| crystal | symmetry | system | method | remark | result |
|---|---|---|---|---|---|
| titanium monoaluminide (TiAl) | P4/mmm | V_Al–S complex, 8 Ti and 4 Al around the sulfur atom | r²SCAN | run without spin, though r2SCAN would give the crystal moments | Bader charge on S -1.52 e; S Bader volume 21.5 Å^3 |
| gaseous sulfur dioxide (SO2) | - | S atom (bonded to 2 O), isolated molecule | r2SCAN on r2SCAN+rVV10 geometries | - | ground-state partial charge on S from Bader analysis 2.36 e; net Bader charge of the core-ionized sulfur atom, core-hole charge included 2.26 e |
| hydroxylated wurtzite ZnO(0001) (5.6 bridging OH/nm²) | - | S atom (in C2H5S; bonded to C, and to Zn of the surface; accepting an H bond from O) of reacted EtSH (split into C2H5S (on Zn) and H (on O)), adsorbed at a surface density of 0.92 × 10¹⁴ per cm² | r2SCAN on r2SCAN+rVV10 geometries | the slab has an unscreened polarization field; other products may be lower | ground-state partial charge on S from Bader analysis -0.56 e; net Bader charge of the core-ionized sulfur atom, core-hole charge included -0.30 e; Bader electron gain ΔN of the adsorbate in response to core ionization (overestimates the transferred charge) 0.32 |
| bare Ir(111) | - | S atom (in OS; bonded to O, and to 2 Ir of the surface) of reacted SOCl2 (split into OS (on Ir) and 2 × Cl (on Ir)), coverage 0.98 per nm² | r2SCAN on r2SCAN+rVV10 geometries | other products may be lower | ground-state partial charge on S from Bader analysis 0.68 e; net Bader charge of the core-ionized sulfur atom, core-hole charge included 0.36 e; Bader electron gain ΔN of the adsorbate in response to core ionization (overestimates the transferred charge) 1.04 |
| bare monoclinic HfO2(001) | - | S atom (in SH; bonded to H, and to Hf of the surface; accepting an H bond from O) of reacted H2S (split into SH (on Hf) and H (on O)), coverage 0.95 per nm² | r2SCAN on r2SCAN+rVV10 geometries | the surface is metastable, as it has a lower form; other products may be lower | ground-state partial charge on S from Bader analysis -0.54 e; net Bader charge of the core-ionized sulfur atom, core-hole charge included -0.33 e; Bader electron gain ΔN of the adsorbate in response to core ionization (overestimates the transferred charge) 0.28 |
| amorphous Al2O3 with 7.2 OH per nm² | - | S atom (bonded to O and Al of the surface; accepting an H bond from O) of reacted atomic S (turned into HOS (with OH from the slab, on Al)), coverage 0.90 per nm² | r2SCAN on r2SCAN+rVV10 geometries | one small patch, and a learned potential made the glass; the surface is metastable, as it has a lower form; other products may be lower | ground-state partial charge on S from Bader analysis -0.26 e |
| InP | F-43m | S on P's site at the antiphase boundary on (110), after sliding sideways from the ideal structure, charge +1 | r²SCAN | - | Bader charge on S at the site closest to the fault plane -0.85 e; d_min(S–X) at the site nearest the fault plane, X = any neighboring atom 2.193 Å; Bader charge on S in the bulk-like region far from the fault -1.00 e; shortest interatomic distance to S at a site far from the fault 2.643 Å |
| bare Ta(110) | - | S atom (in C2H5S; bonded to C, and to 4 Ta of the surface) of reacted EtSH (split into C2H5S (on Ta) and H (on Ta)), coverage 0.81 per nm² | r2SCAN on r2SCAN+rVV10 geometries | other products may be lower | ground-state partial charge on S from Bader analysis -0.89 e; net Bader charge of the core-ionized sulfur atom, core-hole charge included -0.73 e; Bader electron gain ΔN of the adsorbate in response to core ionization (overestimates the transferred charge) 0.68 |
| 2H-tungsten(IV) sulfide | P6₃/mmc | Cl_S–Hᵢ pair, 2H structure, lattice parameters fixed at measured values, net charge 0 | r²SCAN | - | mean Bader charge on 2 S atoms at 3.6 Å from the defect centre -0.68 e; mean Bader charge on 2 W atoms at 3.9 Å from the defect centre 1.35 e; mean Bader charge on 2 S atoms at 4.5 Å from the defect centre -0.69 e; Bader atomic charge at a single S site (distance to defect centre: 4.6 Å) -0.66 e; mean Bader charge on 2 W atoms at 4.9 Å from the defect centre 1.34 e |
| adsorbate-free Mo(110) | - | S atom (bonded to 2 H, and to 2 Mo of the surface) of intact adsorbed H2S, adsorbed at a surface density of 0.89 × 10¹⁴ per cm² | r2SCAN on r2SCAN+rVV10 geometries | at best metastable, as a reacted form is lower | ground-state partial charge on S from Bader analysis -0.22 e; net Bader charge of the core-ionized sulfur atom, core-hole charge included -0.41 e; Bader electron gain ΔN of the adsorbate in response to core ionization (overestimates the transferred charge) 0.80 |
| pristine p(2×2)-reconstructed Si(100) with buckled dimers | - | S atom (in SH; bonded to H, and to Si of the surface) of reacted H2S (split into SH (on Si) and H (on Si)), adsorbed at a surface density of 0.85 × 10¹⁴ per cm² | r2SCAN on r2SCAN+rVV10 geometries | other products may be lower | ground-state partial charge on S from Bader analysis -0.60 e; net Bader charge of the core-ionized sulfur atom, core-hole charge included -0.39 e; Bader electron gain ΔN of the adsorbate in response to core ionization (overestimates the transferred charge) 0.34 |
| bare zinc-blende ZnS(110) | - | surface S atom (bonded to 3 Zn; level with the surface's top heavy atom; one of 6 alike) | r2SCAN on r2SCAN+rVV10 geometries | - | ground-state partial charge on S from Bader analysis -0.89 e; net Bader charge of the core-ionized sulfur atom, core-hole charge included -0.54 e |
| boron nitride (BN) | F4̄3m | sulfur replacing nitrogen at the intrinsic stacking fault on the (111) plane, charge state +1 | r²SCAN | - | Bader charge on S at the site closest to the fault plane -1.46 e; d_min(S–X) at the site nearest the fault plane, X = any neighboring atom 1.788 Å; Bader charge on S in the bulk-like region far from the fault -1.47 e; shortest interatomic distance to S at a site far from the fault 1.783 Å |
| bare Rh(111) | - | S atom (in C2H5S; bonded to C, and to 3 Rh of the surface) of reacted EtSH (split into C2H5S (on Rh) and H (on Rh)), coverage 1.01 per nm² | r2SCAN on r2SCAN+rVV10 geometries | other products may be lower | ground-state partial charge on S from Bader analysis -0.16 e; net Bader charge of the core-ionized sulfur atom, core-hole charge included -0.28 e; Bader electron gain ΔN of the adsorbate in response to core ionization (overestimates the transferred charge) 0.98 |
| adsorbate-free Cu(111) | - | S atom (bonded to H and C, and to Cu of the surface) of intact adsorbed EtSH, adsorbed at a surface density of 1.14 × 10¹⁴ per cm² | r2SCAN on r2SCAN+rVV10 geometries | - | ground-state partial charge on S from Bader analysis -0.01 e; net Bader charge of the core-ionized sulfur atom, core-hole charge included -0.13 e; Bader electron gain ΔN of the adsorbate in response to core ionization (overestimates the transferred charge) 0.61 |
| elemental ruthenium (Ru) | P6₃/mmc | cleavage fracture on a (0001) plane decorated with S_Ru substitutional defects, sulfur sheet concentration 3.95/nm², equivalent to 1 in every 4 primitive planar cells, neutral supercell, to be split at an interlayer distance of 2.13 Å, S in the still intact crystal | r²SCAN | - | Bader charge on S -0.47 e; nearest S–Ru separation 2.242 Å; dilation normal to the plane of the sheet 0.00 Å |
| dried a-SiO₂ slab with a free OH coverage of 1.4 nm⁻² and strained Si exposed at the surface | - | S atom (bonded to H and C, and to Si of the surface) of intact adsorbed HexSH, adsorbed at a surface density of 0.69 × 10¹⁴ per cm² | r2SCAN on r2SCAN+rVV10 geometries | one small patch, and a learned potential made the glass; the surface is metastable, as it has a lower form | ground-state partial charge on S from Bader analysis -0.11 e; net Bader charge of the core-ionized sulfur atom, core-hole charge included -0.12 e; Bader electron gain ΔN of the adsorbate in response to core ionization (overestimates the transferred charge) 0.17 |
| boron monoarsenide (BAs) | F4̄3m | sulfur on an arsenic site at a coherent twin boundary (CTB) on (111), rotational twin, charge state +1 | r2SCAN (VASP) | - | Bader charge on S at the site closest to the fault plane -1.1 e; d_min(S–B) at the site closest to the fault plane 2.031 Å; off-site shift Δr(S) at the site closest to the fault 0.01 Å; Bader charge on S in the bulk-like region far from the fault -1.2 e; smallest sulfur–boron separation well away from the fault 2.031 Å; off-site shift Δr(S) at a site remote from the fault 0.00 Å |
| pristine p(2×2)-reconstructed Ge(100) with buckled dimers | - | S atom (bonded to H and C, and to Ge of the surface) of intact adsorbed EtSH, adsorbed at a surface density of 0.78 × 10¹⁴ per cm² | r2SCAN on r2SCAN+rVV10 geometries | less sure, as electrons probably drifted into a level that the hole pulls down | net Bader charge of the core-ionized sulfur atom, core-hole charge included -0.11 e; Bader electron gain ΔN of the adsorbate in response to core ionization (overestimates the transferred charge) 0.45 |
| gaseous thiophene | - | S atom (bonded to 2 C), free molecule | r2SCAN on r2SCAN+rVV10 geometries | - | ground-state partial charge on S from Bader analysis 0.25 e; net Bader charge of the core-ionized sulfur atom, core-hole charge included 0.05 e |
| bare NiAl(110) surface | - | S atom (bonded to C, and to Al and Ni of the surface) of intact adsorbed COS, adsorbed at a surface density of 1.08 × 10¹⁴ per cm² | r2SCAN on r2SCAN+rVV10 geometries | at best metastable, as a reacted form is lower | ground-state partial charge on S from Bader analysis -0.51 e; net Bader charge of the core-ionized sulfur atom, core-hole charge included -0.42 e; Bader electron gain ΔN of the adsorbate in response to core ionization (overestimates the transferred charge) 0.74 |
| 2H-MoS2 | P63/mmc | P on S's site next to interstitial H, 2H polytype, at the measured lattice, charge 0, atom: S with 3 Mo at 2.40 Å, 4.4 Å from the defect | r²SCAN | - | ground-state q_Bader(S) -0.63 e; Bader charge difference Δq of S (defective minus pristine crystal) -0.01 e |
| hydroxylated monoclinic ZrO2(-111), with 4.5 bridging OH per nm² | - | S atom (in CH3O3S; bonded to 3 O and C) of the adsorbed product of the step OH* + MeSO3H → O3SMe* + H2O, coverage 0.75 per nm² | r2SCAN on r2SCAN+rVV10 geometries | the product may have lower forms | ground-state partial charge on S from Bader analysis 3.21 e; net Bader charge of the core-ionized sulfur atom, core-hole charge included 2.34 e; Bader electron gain ΔN of the adsorbate in response to core ionization (overestimates the transferred charge) 0.17 |
| adsorbate-free (111) surface of CoSi₂ with Si/Co/Si as its top three atomic layers | - | S atom (bonded to H and C, and to Co of the surface) of intact adsorbed BuSH, adsorbed at a surface density of 0.91 × 10¹⁴ per cm² | r2SCAN on r2SCAN+rVV10 geometries | - | ground-state partial charge on S from Bader analysis -0.01 e; net Bader charge of the core-ionized sulfur atom, core-hole charge included -0.15 e; Bader electron gain ΔN of the adsorbate in response to core ionization (overestimates the transferred charge) 0.65 |
| hydroxylated (0001) slab of hexagonal La₂O₃ (OH coverage: 10.0 nm⁻²) | - | S atom (in C2H5S; bonded to C, and to 2 La of the surface; accepting an H bond from O) of the adsorbed product of the step OH* + EtSH → SEt* + H2O, adsorbed at a surface density of 0.83 × 10¹⁴ per cm² | r2SCAN on r2SCAN+rVV10 geometries | one of several forms of this termination; the surface is metastable, as it has a lower form; the product may have lower forms | ground-state partial charge on S from Bader analysis -0.67 e |
| SiC | P63mc | S on C's site at the triple Shockley stacking fault (5,3) on (0001), 4H polytype, Zhdanov numbers counted towards the Si face, charge 0 | r2SCAN (VASP) | the charge may not stay on the guest | Bader charge on S at the site closest to the fault plane -1.6 e; d_min(S–Si) at the site closest to the fault plane 2.185 Å; off-site shift Δr(S) at the site closest to the fault 0.02 Å; Bader charge on S in the bulk-like region far from the fault -1.6 e; smallest sulfur–silicon separation well away from the fault 2.161 Å; off-site shift Δr(S) at a site remote from the fault 0.07 Å |
| CuAl2 | I4/mcm | S migration by the interstitial mechanism, at the highest saddle for diffusion in three dimensions, S next to 4 Al and 2 Cu, host Al displaced off the lattice sites | r²SCAN | - | Bader charge on S -1.57 e; S Bader volume 19.5 Å^3 |
| hydroxylated anatase TiO2(001), with 4.7 terminal OH per nm² | - | S atom (in C2H5S; bonded to C, and to Ti of the surface; accepting an H bond from O) of the adsorbed product of the step OH* + EtSH → SEt* + H2O, coverage 0.78 per nm² | r2SCAN on r2SCAN+rVV10 geometries | the real surface's full reconstruction is left out; the product may have lower forms | ground-state partial charge on S from Bader analysis -0.49 e; net Bader charge of the core-ionized sulfur atom, core-hole charge included -0.30 e; Bader electron gain ΔN of the adsorbate in response to core ionization (overestimates the transferred charge) 0.42 |
| GaN | P63mc | S on N's site at the I1 stacking fault on (0001), charge +1 | r²SCAN | - | Bader charge on S at the site closest to the fault plane -1.05 e; d_min(S–X) at the site nearest the fault plane, X = any neighboring atom 2.251 Å; Bader charge on S in the bulk-like region far from the fault -1.06 e; shortest interatomic distance to S at a site far from the fault 2.25 Å |
| cadmium(II) telluride (CdTe) | F4̄3m | sulfur replacing tellurium at the intrinsic stacking fault on the (111) plane, charge state 0 | r²SCAN | - | Bader charge on S at the site closest to the fault plane -0.94 e; d_min(S–X) at the site nearest the fault plane, X = any neighboring atom 2.605 Å; Bader charge on S in the bulk-like region far from the fault -0.93 e; shortest interatomic distance to S at a site far from the fault 2.603 Å; V_rel (far from the fault) -22.8 Å^3 |